Calculated properties

formula, symmetry, case, method, remark, result
tetragonal CuTi2H2, No. 139, -, LDA, -, N(E) within ~0.2 eV of EF 0.690 states/eV per atom
orthorhombic Cu3NiPt(0 1 0) slab, No. 44, 7.0 Å thick film, LDA, -, N(E) within ~0.2 eV of EF 0.962 states/eV per atom
YSi2, -, "film, in (110) orientation,, ~8 Å thick, outermost Y replaced by Lu", HSE06, -, N(E) within ~0.2 eV of EF 0.370 states/eV per atom
inverse Heusler GaCoMn2(1 1 0) slab, No. 216, 6.0 Å thick film, N12, doubtful, N(E) within ~0.2 eV of EF 1.134 states/eV per atom; spin polarization near EF 3.97 %; maximum atom-resolved spin moment 3.024 Bohr magnetons
orthorhombic ZnRh2Y2, No. 71, -, HSE06, -, N(E) within ~0.2 eV of EF 0.415 states/eV per atom
tetragonal Sn2AuLi2(0 0 1) slab, No. 141, 14.7 Å thick film, HSE06, -, N(E) within ~0.2 eV of EF 0.358 states/eV per atom
tetragonal Bi2AuY, No. 129, -, HSE06, -, N(E) within ~0.2 eV of EF 0.332 states/eV per atom
trigonal Y3GeTe2, No. 164, -, PBEsol, -, N(E) within ~0.2 eV of EF 0.322 states/eV per atom; polycrystalline shear modulus in the Voigt-Reuss-Hill approximation 38.85 GPa; Young's modulus (Voigt–Reuss–Hill average) 97.45 GPa; elastic stiffness coefficient c11 118.4 GPa; elastic stiffness coefficient c12 33.67 GPa; elastic stiffness coefficient c13 49.14 GPa
trigonal NiIr2Ru3(11-20) slab, No. 156, 8.1 Å thick film, SOGGA, -, N(E) within ~0.2 eV of EF 1.472 states/eV per atom
tetragonal IrTa(1 0 1) slab, No. 141, 10.6 Å thick film, HSE06, -, N(E) within ~0.2 eV of EF 0.504 states/eV per atom
orthorhombic ordered HfZr0.5Ti0.5N(0 1 0) slab, No. 38, 11.2 Å thick film, r2SCAN, -, N(E) within ~0.2 eV of EF 0.720 states/eV per atom
orthorhombic Ga2PtMgSr, No. 44, -, LDA, -, N(E) within ~0.2 eV of EF 0.544 states/eV per atom
Sc2TeSe, P-6m2, "(11-20) surface, 9.7 Å film", HISS, -, N(E) within ~0.2 eV of EF 0.408 states/eV per atom
orthorhombic AlRu6Ti5(0 0 1) slab, No. 71, 19.3 Å thick film, PBEsol, -, N(E) within ~0.2 eV of EF 0.425 states/eV per atom
tetragonal CuNiCoTi(1 1 0) slab, No. 99, 6.3 Å thick film, LDA, -, N(E) within ~0.2 eV of EF 0.959 states/eV per atom; spin polarization near EF -20.67 %; maximum atom-resolved spin moment 0.383 Bohr magnetons
rhombohedral PdCoRh2Sc4(10-10) slab, No. 166, 5.2 Å thick film, PBEsol, -, N(E) within ~0.2 eV of EF 0.723 states/eV per atom